We ran r2SCAN+rVV10 on 1,2-ethanedithiol adsorbed on methylated a-SiO2 (SiOCH model) with 2.8 Si-CH3 and 1.4 OH per nm² (cell footprint 1.45 nm²) (remark: one patch of a glass that a learned potential made; the slab may have a lower form) and found that its change in the cell's dipole moment on adsorption (positive if its positive end points outward) is -0.11 e Å, its zero-point correction to the adsorption energy is 0.03 eV and its harmonic entropy of adsorption (250 °C, 1 bar) is -157 J/(mol K).